Simulation summary

Within r2SCAN, Pd at the Si position in 3C-silicon carbide [F-43m, no. 216] (remark: the spin is unsure) is found to have a Pd site-projected magnetic moment inside the PAW augmentation sphere, defect charge -1 of 0.92 Bohr magnetons.